First-principles data

Q: What does ωB97X-D3(BJ) give for the transition structure for formation of Ir(CH₃)₄F₂ and Al(CH₃)₂F via gas-phase ligand exchange of Ir(CH₃)₃F₃ with Al(CH₃)₃ (doublet PES)?
A: The forming Al–F bond length is 1.90 Å and the MBO of the forming Al–F bond is 0.44.

Task: estimate the ωB97X-D3(BJ) result for the gas-phase ligand exchange RhF6 + AlI3 → RhF5I + AlFI2.
Answer: Al-F bond length in the second product (bond formed by the reaction) 1.64 Å, Mayer bond order of the new Al-F bond in the second product 1.14 and q(Al) (Hirshfeld, second product) 0.50 e

Q: What does ωB97X-D3(BJ) give for the transition structure for formation of AlClF₂ and SiF(CH₃)₃ via gas-phase ligand exchange of AlF₃ with SiCl(CH₃)₃ (singlet-state reaction)?
A: The length of the breaking Al–F bond is 1.75 Å, the Al-F Mayer bond order (breaking bond) is 0.71, the length of the breaking Si–Cl bond is 2.58 Å, the Si-Cl Mayer bond order (breaking bond) is 0.43, the forming Al–Cl bond length is 2.18 Å and the MBO of the forming Al–Cl bond is 0.81.